Simulation summary

Formula  Space group  Case  observed  Method  Remark  Result
B2 TiCu  -  -  TiCu (amorphous): density = 6.25 g/cm³  PBEsol  -  calculated density 6.577 g cm⁻³; nearest-neighbor distance averaged over all atoms 2.634 Å; a-axis length 3.041 Å; shortest distance between copper and a neighbouring atom 2.634 Å
CaTiO₂Se  Amm2, orthorhombic  -  -  r2SCAN  doubtful: it includes the strain energy of another functional's geometry  formation energy from the elements -2.6 eV atom⁻¹
PbSn₃O₄  Cm, monoclinic  under 2 GPa pressure  -  PBE  -  theoretical E_gap 1.2 eV
bismoclite (BiOCl)  -  -  band gap = 3.21 eV (undoped)  WC  -  theoretical E_gap 2.6 eV
SnSi₄  R3m, rhombohedral  -  -  optB86b-vdW  doubtful: the gap is so narrow that the bands may be crossed or inverted  theoretical minimum direct band gap 0.277 eV
W₄SeS₇  R3m, rhombohedral  +0.5% (0001) biaxial strain  -  HSE06@PBE  -  theoretical E_gap 1.4 eV
BaNi₂GaSi  I4mm, tetragonal  -  -  LDA  -  formation energy from the elements -0.5 eV atom⁻¹
Ag₂CeAs₂  P3̄m1, trigonal  -1% (101̄0) biaxial strain  -  PBE  -  lowest zone-center optical phonon frequency (negative if imaginary) 69.40 cm⁻¹